Calculated properties

Q: What does HSE06+D3(BJ)//r2SCAN+rVV10 give for a 2-atom Fe cluster on monolayer MoTe2 (unreacted with the surface) (remark: the same calculation in r2SCAN+rVV10 missed its lab check; an atom lies within the surface; rests on an intact structure that is metastable against reacting with the surface; the program warned about an electronic state)?
A: The energy of the heaped or upright form relative to the flat-lying form is -0.97 eV.

Task: estimate the rev-vdW-DF2 result for the band of the symmetric C-H stretch of CH3 bonded to C (mixed with the antisymmetric C-H stretch of CH3 bonded to N; one mode per cell) at the reacting site after the step O-H* + (O)2Hf(NEtMe)2* → (O)3Hf(NEtMe)* + HNEtMe (earlier: Hf(NEtMe)4 binds at O-H and loses NEtMe as HNEtMe, then the grafted group loses NEtMe as HNEtMe to another O-H) on amorphous SiO2 with 4.1 OH per nm² (1.5 nm² cell) (remark: such values missed their lab check in r2SCAN+rVV10; one small patch, and a learned potential made the glass; the product may have lower forms).
Answer: harmonic frequency ω 2939 1/cm

Q: What does PBEsol ΔSCF on r2SCAN geometries give for a zinc substitutional on copper in cuprite (cuprous oxide) (charge -1, atom: Cu with 2 O at 1.89 Å and 1 Zn at 2.48 Å, 2.5 Å from the defect) (remark: such values missed their lab check, which had only other elements; less sure, as charge may have moved towards the hole)?
A: The Cu 2p core-electron binding energy shift (ΔCEBE) relative to the pristine lattice is -0.82 eV.

Q: What does r2SCAN ΔSCF on r2SCAN+rVV10 geometries give for a C atom (in C6H7N; bonded to H and 2 C; one of 5 alike) of reacted aniline (bonded to the surface, from which H2S came loose) on zinc-blende ZnS(110) with one H2S per top-layer Zn, one third dissociated to SH + H (adsorbed at a surface density of 0.82 × 10¹⁴ per cm²) (remark: its lab check passed, but had no case like this; the surface is metastable, as it has a lower form; other products may be lower)?
A: The C 1s binding energy (referenced to the vacuum level of the adsorbate-free surface, calibrated to one measured line) is 289.40 eV.

Q: What does HSE06-D3(BJ)//r2SCAN+rVV10 give for the reaction Si-H* + SiH2(NHtBu)2 → Si-NHtBu* + SiH3(NHtBu) (ligand's swap with surface hydrogen) on Si(100)-2×1 slab with the dangling bond of every dimer atom saturated by one H (1.18 nm² supercell) (remark: its k-points omit Γ, so the gap may be too wide)?
A: The E_LUMO of the reacted slab vs. vacuum (any gas-phase product removed) is -3.01 eV.

Task: estimate the HSE06 on r2SCAN geometries result for an O atom (bonded to 2 In and 1 Ga; 2.80 Å from the defect) at an O vacancy holding one H (charge +1; as H on metal; the missing O was bonded to 1 In, 1 Ga and 1 Zn; nearest metals Ga at 1.9 Å, Zn at 2.2 Å, Zn at 2.7 Å, In at 3.0 Å and Ga at 3.7 Å) in a-In–Ga–Zn–O with cation ratio In:Ga:Zn = 2:1:2 (remark: such values missed their lab check; a learned potential made the glass).
Answer: oxygen-17 quadrupolar coupling C_Q 5.93 MHz

Task: estimate the r2SCAN+rVV10 result for the reaction Si-H + NH3 → Si-NH2 + H2 of one molecule with one Si-H bond in amorphous hydrogenated silicon with 10 at.% hydrogen content (simulated as H12Si108) (at one 1.5 Å bond picked as typical, with the attacked Si bonded to H at 1.50, Si at 2.33, Si at 2.35 and Si at 2.48 Å, and the leaving H to 1 Si, with the molecule beside it, before it reacts) (remark: a learned potential made the glass; other bonds change too; the molecule is no longer intact at the start).
Answer: Si(attacked)–H(leaving) distance 2.56 Å, Si–N distance (attacked atom to the molecule's N) 1.91 Å, N(molecule)–H(transferred) distance 1.03 Å and d(H_leaving–H_transferred) 2.15 Å

Task: estimate the HSE06-D3(BJ)//r2SCAN+rVV10 result for the reaction GaCl3(g) → GaCl2* + Cl* (dissociative adsorption; GaCl2 goes to the N rest atom and Cl to the Al adatom) at an adatom and the nearest rest atom (bare Al and bare N) on clean AlN(000-1) surface with aluminum adatoms in a (2×2) arrangement (1.00 nm² surface cell) (remark: r2SCAN+rVV10 missed its lab check on barriers; its electronic state is in doubt).
Answer: energy barrier measured from the adsorbed state 1.00 eV and transition-state energy relative to the separated reactants -4.68 eV

Task: estimate the r2SCAN on r2SCAN+rVV10 geometries result for a surface Ti atom (bonded to 5 N, and to F of the adsorbate; 0.1 Å below the adsorbate-free surface's top heavy atom; one of 4 alike) beside the adsorbed product of the step WF5* → WF4* + F* (earlier: WF6 dissociates at its bond to F) on clean TiN(100) (adsorbed at a surface density of 0.86 × 10¹⁴ per cm²) (remark: the product may have lower forms).
Answer: ground-state partial charge on Ti from Bader analysis 1.94 e, q_Bader(Ti) with the core hole (hole charge included) 1.52 e, ground-state local spin moment of Ti 0.00 μ_B, site-resolved Ti spin moment after core-hole creation 1.86 μ_B and highest minus lowest initial-state Ti 2p3/2 core-level shift (CLS) among like atoms 0.43 eV

Q: What does HSE06-D3(BJ)//r2SCAN+rVV10 give for the etch step (*N)3Si(NH2) + HCl(g) → (*N)3SiCl + NH3(g) (HCl replacing NH2) on β-Si3N4(10-10) with NH2 and NH coverages of 4.5 and 4.5 nm⁻² (1.32 nm² surface cell) (remark: r2SCAN+rVV10 missed its lab check on barriers; a higher saddle may lie on the way; a lower path may exist; a proton is already shared or passed in the adsorbed state; the saddle covers only a later part of the step)?
A: The activation energy E_a with respect to the adsorbed reactant state is 1.43 eV.

Task: estimate the LAK ΔSCF on r2SCAN geometries result for an In atom (with a share of the trapped electrons; neighbours O at 2.12, 2.14, 2.15 and 2.22 Å; nearest metal In at 2.81 Å; 2.49 Å from the defect) at an O vacancy holding one H (charge -1; as H on metal; the missing O was bonded to 3 In and 1 Zn; nearest metals Zn at 2.1 Å, In at 2.3 Å, In at 2.5 Å, In at 2.5 Å and In at 2.8 Å) in low-density a-InGaZnO4 model with ρ = 5.53 g·cm⁻³ (remark: not checked against measurements; a learned potential made the glass; it may ionize in a larger cell; metals trap two of the electrons, and in HSE06 such forms are almost never as stable as charge +1; without the cell's charged background, about 0.2 eV higher per unit of positive charge).
Answer: ΔE_B(In 3d) with respect to the pristine-film In average -0.42 eV

Task: estimate the HSE06 on r2SCAN geometries result for an O atom (neighbours Ga at 1.82 Å (which has 3 O), Ga at 1.88 Å (4 O), Ga at 2.19 Å (5 O); 2.92 Å from the defect) at an O vacancy (charge +1; the missing O was bonded to 3 Ga; nearest metals Ga at 1.6 Å, Ga at 1.8 Å, Ga at 2.1 Å, In at 3.1 Å and Ga at 3.6 Å) in amorphous In-Ga oxide (In:Ga = 1:2) (remark: a learned potential made the glass; it may ionize in a larger cell; this form is never the stable one in HSE06).
Answer: s contribution to the local spin moment in the PAW sphere 0.006 electrons and p-orbital spin population in the atom's PAW sphere 0.048 electrons

Q: What does r2SCAN on r2SCAN+rVV10 geometries give for the reaction Ge-Ge + CH3OH → Ge-OCH3 + H-Ge of one molecule with one Ge-Ge bond in amorphous GeSe (at one 2.47 Å bond picked as typical, with the attacked Ge bonded to 2 Se and 2 Ge, and the leaving Ge to 2 Se and 2 Ge at angles of 91°, 102° and 151° to the bond) (remark: not checked against measurements; a learned potential made the glass)?
A: The reactant complex energy with respect to the isolated molecule and the empty glass is -0.34 eV.

Task: estimate the rev-vdW-DF2 result for an ordered monolayer of the carboxylic acid C5H10O2 (R-COOH → RCOO* + H*, R = butyl, H* on a surface anion) on pristine (110) surface of rutile GeO2 (surface density 4.2 molecules per nm², 3 in each cell) (remark: sensitive to the slab's thickness; protons moved, so the layer isn't quite the equation's product).
Answer: n(gauche) for the tail bonds 0 per cell, average number of molecule–surface bonds 1.33 per molecule and average O(molecule)–Ge(surface) bond distance 2.01 Å

Q: What does binary-encounter-Bethe (BEB) theory on G0W0 levels//ωB97X-D3(BJ) give for gaseous CuCp(NH3) (name: ammine(cyclopentadienyl)copper) (remark: not checked against measurements)?
A: The total electron-impact ionization cross section at 50 eV is 19.0 Å², the total electron-impact ionization cross section at 70 eV is 20.3 Å², the total electron-impact ionization cross section at 100 eV is 20.2 Å², the total electron-impact ionization cross section at 200 eV is 17.0 Å², the total electron-impact ionization cross section at 500 eV is 10.7 Å² and the total electron-impact ionization cross section at 1000 eV is 6.75 Å².

Q: What does DD-RSH-CAM give for a gadolinium substitutional on boron in cubic boron nitride (remark: a charge may not be stable)?
A: The most positive thermodynamically stable charge state is 2 e.

Q: What does ωB97M-V//ωB97X-D3(BJ) give for the gas-phase dissociative ionization e⁻ + P(iPr)3 → P(iPr)2 + iPr⁺ + 2 e⁻ (remark: not checked against measurements)?
A: The thermodynamic threshold (T = 0 K) is 10.05 eV.

Q: What does HSE06 hybrid DFT give for aluminum in an interstitial position in ordered ZnSe0.25S0.75 [P-43m, no. 215] (ordered alloy) (remark: the guest may have taken a host atom's site)?
A: The minimum Al–S interatomic distance in charge state +1 is 2.36 Å.

Task: estimate the r2SCAN+rVV10 result for layered hexagonal phase of AlN containing calcium at 8.33% and hafnium at 8.33% of the cation sites, constrained to stay flat (on a wurtzite-phase (0001) template at -3% epitaxial strain, single quasirandom Al40Ca4Hf4N48 supercell).
Answer: V per cation 20.66 Å^3, lattice constant ratio (c/a) 1.591 and mean in-plane stress (tensile positive) -39.4 GPa

Q: What does B2GP-PLYP-D3(BJ)//ωB97X-D3(BJ) give for the gas-phase dissociative electron attachment e⁻ + SeMe(NiPr2) → SeMe⁻ + NiPr2 (remark: not checked against measurements)?
A: The thermodynamic threshold (T = 0 K) is 0.32 eV.

Task: estimate the r2SCAN meta-GGA result for a Zn atom (bonded to 4 O; 3.24 Å from the defect) at an O vacancy holding two H (charge 0; as two H on metals; the missing O was bonded to 2 In and 2 Zn; nearest metals Zn at 1.8 Å, In at 2.2 Å, In at 2.4 Å, Zn at 2.6 Å and Ga at 3.3 Å) in a-In–Ga–Zn–O with cation ratio In:Ga:Zn = 1:1:2 (remark: such values missed their lab check; a learned potential made the glass).
Answer: C_Q(⁶⁷Zn) -20.1 MHz and EFG asymmetry parameter η 0.41

Q: What does LAK on r2SCAN geometries give for an O atom (bonded to 1 In and 2 Ga; 2.76 Å from the defect) at an O vacancy holding one H (charge +1; as H on metal; the missing O was bonded to 2 In and 2 Ga; nearest metals Ga at 1.8 Å, In at 2.2 Å, Ga at 2.3 Å, In at 2.4 Å and Ga at 3.4 Å) in a-In-Ga-O (cation ratio In:Ga = 2:1) (remark: such values missed their lab check; a learned potential made the glass; the structure isn't a minimum in HSE06)?
A: The oxygen-17 quadrupolar coupling C_Q is 5.91 MHz.

Q: What does rev-vdW-DF2 give for atomic P adsorbed on Rh(100)?
A: The net charge of the adsorbed species by Bader analysis is 0.07 e, the ΔΦ_ads at an area of 1.16 nm² per adsorbate is 0.02 eV and the harmonic ν_max of the adsorbate is 275 1/cm.

Q: What does r2SCAN+rVV10 give for an O atom (bonded to O, and to In of the surface) of intact adsorbed O2 on clean InP(110) (adsorbed at a surface density of 0.68 × 10¹⁴ per cm²) (remark: a bond of the surface opens)?
A: The O-O bond distance is 1.55 Å, the d(O–In_surf) is 2.14 Å and the z − z(top heavy atom of the adsorbate-free surface) is -1.1 Å.